DFT results

With DFT (r2SCAN), we obtain for the 193Ir Mössbauer spectrum of TiTaCo2Ir2Zn2 (space group P-4m2) a nuclear quadrupole splitting of Ir of 0.19 mm/s, a Vzz at the Ir nucleus of 1.08 ×10²¹ V/m² and an electric field gradient asymmetry η at the iridium nucleus of 0.83. With hybrid DFT (HSE06), we obtain for F on O's site next to N on O's site in alpha-quartz SiO2 (space group P3221) a binding energy Eb for F(O)^{+1} + N(O)^{+1} → (F(O)-N(O))^{+2} (positive = bound) of -0.70 eV. With DFT (r2SCAN), we obtain for Y2NiRu (space group Fm-3m) a TC of 168 K, a MFA critical temperature Tc of 207 K, an asymptotic Curie temperature of 206 K and a bandwidth of the spin-wave dispersion of 641 meV. Calculations on NaLa(CO3)2 (space group Pmc21) (at 300 K) with DFT (r2SCAN) yield a lattice contribution to the thermal conductivity of 2.0 W/(m·K), a lattice thermal conductivity without isotope scattering of 2.0 W/(m·K), a lattice thermal conductivity at a grain size of 100 nm of 1.7 W/(m·K), a thermal diffusivity of the lattice of 0.89 mm²/s and an anharmonic phonon linewidth as a percentage of phonon frequency (weighted by heat capacity) of 2.9. With DFT (r2SCAN), we obtain for rhombohedral GaNb3(PO4)6 (space group R3) (300 K) a lattice contribution to the thermal conductivity of 1.8 W/(m·K), a lattice thermal conductivity without isotope scattering of 1.8 W/(m·K), a lattice thermal conductivity at a grain size of 100 nm of 1.6 W/(m·K), a thermal diffusivity of the lattice of 0.92 mm²/s and an anharmonic phonon linewidth as a percentage of phonon frequency (weighted by heat capacity) of 2.7. With HSE06+SOC, we obtain for β-ZrI2 an undoped electrical conductivity over relaxation time at 300 K of 1.5e-05 ×10¹⁸ per Ω m s. With DFT (r2SCAN), we obtain for the 197Au Mössbauer parameters of tetragonal LaAu4Ge2 (space group P42/mnm) a nuclear quadrupole splitting of Au of 0.44 mm/s, a Vzz at the Au nucleus of 3.65 ×10²¹ V/m² and an electric field gradient asymmetry η at the gold nucleus of 0.95. Calculations on orthorhombic HfTi2NiIr2Al3 (space group Amm2) with DFT (r2SCAN) yield a Vzz at the Ir nucleus of 34.0 ×10²¹ V/m², an electric field gradient asymmetry η at the iridium nucleus of 0.16, an Ir quadrupolar coupling constant CQ (absolute value) of 671 MHz and a highest nuclear quadrupole resonance frequency of iridium of 337 MHz. With r2SCAN+SOC, we obtain for holes in the valence band of triclinic BaBi6O4(PO4)4 (space group P-1) a highest power factor normalised by the relaxation time at 900 K of 14 ×10¹⁰ W/(m K² s). With DFT (r2SCAN), we obtain for the 197Au Mössbauer parameters of monoclinic Sr2AuSi (space group P21/m) a nuclear quadrupole splitting of Au of 5.37 mm/s, a Vzz at the Au nucleus of 43.9 ×10²¹ V/m² and an electric field gradient asymmetry η at the gold nucleus of 0.99. Calculations on tetragonal InTiIrO6 (space group P42nm) with DFT (r2SCAN) yield a Vzz at the Ir nucleus of 22.4 ×10²¹ V/m², an electric field gradient asymmetry η at the iridium nucleus of 0.05, an Ir quadrupolar coupling constant CQ (absolute value) of 442 MHz and a highest nuclear quadrupole resonance frequency of iridium of 221 MHz. With r2SCAN+SOC, we obtain for monoclinic CrHfTe4 (space group P2/m) a magnetocrystalline anisotropy energy per unit volume of 0.0037 MJ/m³ and a magneto-crystalline anisotropy energy E_MCA of 0.0039 meV per magnetic atom. Calculations on the 197Au Mössbauer parameters of orthorhombic BaSrAuSi3 (space group Fmmm) with DFT (r2SCAN) yield a nuclear quadrupole splitting of Au of 4.56 mm/s, a Vzz at the Au nucleus of 42.8 ×10²¹ V/m² and an electric field gradient asymmetry η at the gold nucleus of 0.17. With HSE06+SOC, we obtain for holes in the valence band of rhombohedral Bi2Ge3Te6 (space group R-3m) a thermoelectric power at 300 K and a carrier density of 1e+21 cm⁻³ of 40 μV/K. With DFT (r2SCAN), we obtain for the 197Au Mössbauer parameters of monoclinic Ni6AuZn5 (space group P2/m) a nuclear quadrupole splitting of Au of -0.37 mm/s, a Vzz at the Au nucleus of -3.37 ×10²¹ V/m² and an electric field gradient asymmetry η at the gold nucleus of 0.42. With r2SCAN+rVV10, we obtain for rhombohedral ordered Hg0.5Zn0.5Se (space group R3m) a Vzz at the Hg nucleus of -4.41 ×10²¹ V/m², an electric field gradient asymmetry η at the mercury nucleus of 0.00, a Hg quadrupolar coupling constant CQ (absolute value) of 41.3 MHz and a highest nuclear quadrupole resonance frequency of mercury of 20.7 MHz. Calculations on Cs2PdF5 (space group P4/mmm) with r2SCAN shifted to the HSE06 gap yield an Abbe number Vd of 4.1. With HSE06+SOC, we obtain for orthorhombic LiBaGe2 (space group Pnma) a thermoelectric power of the undoped crystal parallel to the a axis at 600 K of 9 μV/K. With HSE06+SOC, we obtain for negative charge carriers (e⁻) in rhombohedral La2MgSnO6 (space group R-3) a thermoelectric power at 900 K and a carrier density of 1e+18 cm⁻³ of -635 μV/K, a thermoelectric power at 900 K and a carrier density of 1e+19 cm⁻³ of -439 μV/K, a thermoelectric power at 900 K and a carrier density of 1e+20 cm⁻³ of -255 μV/K and a thermoelectric power at 900 K and a carrier density of 1e+21 cm⁻³ of -120 μV/K. Calculations on monoclinic KPb2CeSe4 (space group P2/m) with r2SCAN+rVV10 yield a computed band gap in the presence of spin-orbit coupling of 0.66 eV. Calculations on an arsenic vacancy (VAs) in monoclinic SrZn2(AsO4)2 (space group P21/c) (Wyck. 4e, frac. coords [0.45, 0.7, 0.06]) with r2SCAN with HSE06 band edges yield an unpaired-spin count for q = +3 of 2. Calculations on monoclinic K3Sc2NpSe6 (space group C2/m) with hybrid DFT (HSE06) yield a computed smallest direct gap of 1.93 eV. With DFT (r2SCAN), we obtain for strontianite (SrCO3) (space group Pnma) (at 600 K) a lattice thermal conductivity at a grain size of 100 nm of 1.8 W/(m·K) and an anharmonic phonon linewidth as a percentage of phonon frequency (weighted by heat capacity) of 3.9. With r2SCAN+SOC, we obtain for monoclinic Co2Ni8Zn (space group C2/m) an orbital contribution to the Co magnetic moment with spins oriented along [1 0 0.44] of 0.081 μB.